Computed values

crystal, space group, case, theory, remark, result
NbVLi2O6, R3, -, PBE, -, volume per atom 10.4 Å^3/atom
PdBr2, -, "nanosheet, on the lattice of NiBr2", PBEsol, -, E_vac − E_F 5.22 eV
GaInCu2O4, P2/m, -, PBEsol, -, electron effective mass m* 0.49 m₀
SnCdSeTe, P3m1, -, r2SCAN, doubtful: it includes the strain energy of another functional's geometry, enthalpy of formation -0.38 eV per atom
elpasolite Rb2NaAlF6, Fm-3m, -, mBJ, doubtful, directional harmonic mean hole mass ⟨1/m_h*⟩⁻¹ 6.803 m₀
Cd2Zn3SeTe4, R3m, -1.6% uniaxial strain along [1-100], PBEsol, -, unit-cell parameter a 4.305 Å; lattice parameter c 53.67 Å; crystal density 5.778 g/cc; average nearest-neighbor distance ⟨d_NN⟩ 2.627 Å; d_min(Zn–first shell) 2.620 Å; distance from Zn to its farthest first-shell neighbor 2.646 Å
RhNiLaGe2, P4/nmm, -, PBE, -, volume per atom 17.9 Å^3/atom
SiPbN2F2, Cmmm, at 5 GPa, AM05, doubtful, N(E) within ~0.2 eV of E_F 0.260 states/eV per atom